Simulation summary

Formula	Symmetry	Case	Functional	Remark	Result
Sn4CGe3	P3m1, #156	-	r2SCAN+rVV10+SOC	doubtful	density of states within about 0.2 eV of the Fermi level 0.235 states/eV per atom
Hf2Pt2Co2ZnGa	P-4m2	at 6 GPa	DFT (PBEsol)	-	density of states within about 0.2 eV of the Fermi level 0.583 states/eV per atom; largest spin moment on one atom 0.000 μB
BaTi2TlO6	Cm	-	MS-PBEl	-	density of states within about 0.2 eV of the Fermi level 0.447 states/eV per atom
Hf5Pd	Cmmm, #65	+1% [100] uniaxial strain	DFT (PBEsol)	-	density of states within about 0.2 eV of the Fermi level 1.204 states/eV per atom; energy relative to the unstrained cell 0.637 meV/atom; uniaxial stress, positive in tension 1.108 GPa
Zr2TiTe6	C2/m, #12	-	HSE06+D3(BJ)	-	density of states within about 0.2 eV of the Fermi level 0.206 states/eV per atom
Fe5Co2Ni	I4/mmm, #139	under biaxial strain of +2% in the (001) plane	BEEF-vdW	-	density of states within about 0.2 eV of the Fermi level 0.845 states/eV per atom; spin polarisation near the Fermi level -64.84 %; largest spin moment on one atom 2.741 μB
B20 PtAl	-	-1.6% [001] uniaxial strain	SCAN	-	density of states within about 0.2 eV of the Fermi level 0.182 states/eV per atom
MoReSe2Te2	P-6m2, #187	-	DFT (r2SCAN)	-	density of states within about 0.2 eV of the Fermi level 0.431 states/eV per atom
RbOsOBr4	C2/m, #12	constrained to the KOsOBr4 lattice	r2SCAN+D3(BJ)	doubtful: the average over energy may be far from the value at the Fermi level itself, and can even change the other way	density of states within about 0.2 eV of the Fermi level 0.842 states/eV per atom
Pt2CoAl3	P4/mmm, #123	constrained to the Rh2CoAl3 lattice	DFT (PBEsol)	-	density of states within about 0.2 eV of the Fermi level 0.468 states/eV per atom; spin polarisation near the Fermi level -19.50 %; largest spin moment on one atom 0.564 μB
MnP-type MoAs	Pnma	-	AM05	-	density of states within about 0.2 eV of the Fermi level 0.600 states/eV per atom
HfZrCoSi2	C2/m, #12	-	MS-PBEl	-	density of states within about 0.2 eV of the Fermi level 0.662 states/eV per atom
Ni3AlSi2	P4/mmm, #123	at 2.5 GPa	DFT (r2SCAN)	-	density of states within about 0.2 eV of the Fermi level 0.230 states/eV per atom
TiTaRu2Si4	P4mm, #99	-	DFT (PBEsol)	-	density of states within about 0.2 eV of the Fermi level 0.652 states/eV per atom
VS2	P63mc	-	r2SCAN+D3(BJ)	-	density of states within about 0.2 eV of the Fermi level 0.731 states/eV per atom
Ag2CdPbO4	P2/m, #10	-	DFT (r2SCAN)	-	density of states within about 0.2 eV of the Fermi level 0.159 states/eV per atom
YAuCu4	F-43m, #216	-	DFT (r2SCAN)	-	density of states within about 0.2 eV of the Fermi level 0.555 states/eV per atom; shear modulus (Hill average) 38.90 GPa; Young's modulus (Hill average) 106.2 GPa; elastic constant C11 185.3 GPa; elastic constant C12 103.3 GPa; elastic constant C44 37.58 GPa
Ca2Co2CuO5	Amm2	+2% biaxial strain in the (001) plane, other dimensions held	DFT (r2SCAN)	doubtful	density of states within about 0.2 eV of the Fermi level 0.286 states/eV per atom; spin polarisation near the Fermi level -55.06 %
PdCu2Al3	P4/mmm, #123	+1.6% biaxial (001) strain at constant perpendicular cell length	DFT (r2SCAN)	-	density of states within about 0.2 eV of the Fermi level 0.235 states/eV per atom; energy relative to the unstrained cell 6.015 meV/atom; mean in-plane stress, positive in tension 4.440 GPa
MoRu8	I4/mmm	-	DFT (PBEsol)	-	density of states within about 0.2 eV of the Fermi level 1.071 states/eV per atom
Ru3Pt2Ni	C2/m, #12	-	LDA+SOC	-	density of states within about 0.2 eV of the Fermi level 1.220 states/eV per atom
ScIrCoGe	F-43m, #216	at 20 GPa	SCAN	-	density of states within about 0.2 eV of the Fermi level 0.254 states/eV per atom; mean Fermi velocity 5.493 10⁵ m/s; spin polarisation near the Fermi level 88.77 %; largest spin moment on one atom 1.256 μB
Hf3Mn2Ag	P4/mmm	at 15 GPa	DFT (LDA)	-	density of states within about 0.2 eV of the Fermi level 0.724 states/eV per atom
AuIn2SnBi	P3m1	+3% biaxial strain in the (0001) plane	BLYP	-	density of states within about 0.2 eV of the Fermi level 0.446 states/eV per atom; mean in-plane stress, positive in tension 0.573 GPa